Simulation summary

Task: estimate the r2SCAN+rVV10 shifted to the HSE06 gap result for Cs2KScAs2 (Ibam).
Answer: refractive index at long wavelengths 2.42, electronic permittivity 5.85, refractive index at 589 nm 2.83, birefringence at long wavelengths 0.173, birefringence at 589 nm 0.362 and onset of direct absorption at 1 per μm 1.89 eV

Q: What does r2SCAN + spin-orbit coupling give for K2PdAs2Se6 (#147)?
A: The r2SCAN gap with the coupling is 0.41 eV.

Task: estimate the r²SCAN result for Ba3GdIrO6 (R-3c).
Answer: electron mass (in the ab plane) 5.3 m_e and electron mass (along c) 0.47 m_e

Task: estimate the r²SCAN result for intermetallic Hf3PtCu2 (#164).
Answer: states at the Fermi level per eV per atom of its element (Hf 5d) 1.16, states at the Fermi level per eV per atom of its element (Pt 5d) 0.35 and states at the Fermi level per eV per atom of its element (Cu 3d) 0.15

Task: estimate the r2SCAN+U result for rubidium calcium plutonium chloride (RbCaPuCl6) (#163).
Answer: other spins edge below the valence band top 1.96 eV and other spins edge above the conduction band bottom 1.67 eV

Q: What does r2SCAN+U give for bismuth iron gallium oxide (Bi2FeGaO6) (#14)?
A: The mean electron effective mass is 12.00 m_e.

Task: estimate the r²SCAN result for intermetallic Ag9In2Ga (#123).
Answer: permittivity at 633 nm (ε1) -22 and permittivity at 633 nm (ε2) 7.3

Q: What does r2SCAN+rVV10 give for calcium protactinium chloride (CaPaCl6) (#12)?
A: The mean Bader charge (Ca) is 1.61 e, the mean Bader charge (Pa) is 2.51 e and the mean Bader charge (Cl) is -0.69 e.

Task: estimate the r²SCAN result for lanthanum rhodium boride (LaRh12B6) (#166).
Answer: states at the Fermi level 0.74 per eV per atom

Q: What does r²SCAN give for rubidium bichromate (Rb2Cr2O7) (#2)?
A: The mean Bader basin volume (Rb) is 25.9 Å³, the mean Bader basin volume (Cr) is 7.4 Å³ and the mean Bader basin volume (O) is 18.3 Å³.

Q: What does r²SCAN give for Sc3ZnN (R-3c)?
A: The formation energy is -1.11 eV/atom.

Task: estimate the r²SCAN result for intermetallic LaAg3Zn2 (#63).
Answer: electrons per atom (filled shells, Zn 3d) 10 and band centre from the Fermi level (filled shells, Zn 3d) -7.57 eV

Q: What does r²SCAN give for potassium titanium fluoride (K2TiF8) (#12)?
A: The energy above hull is 24 meV/atom, the cohesive energy is 4.10 eV/atom and the density is 2.61 g/cm³.

Task: estimate the r²SCAN result for Sr2MgZrS5 (Cmc21).
Answer: elastic constant (C44) 27.5 GPa, elastic constant (C55) 23.2 GPa and elastic constant (C66) 32.3 GPa

Task: estimate the r²SCAN result for intermetallic MoZn2Al (#123).
Answer: colour CIELAB (L*) 69, colour CIELAB (a*) 3, colour CIELAB (b*) -1 and colour CIELAB (C*) 3

Q: What does r2SCAN+U+rVV10 give for Rb2MnI2Br4 (#139)?
A: The nearest neighbours (Mn–Br) is 2.50 Å, the nearest neighbours (Mn–I) is 2.77 Å and the nearest neighbours (Rb–Br) is 3.71 Å.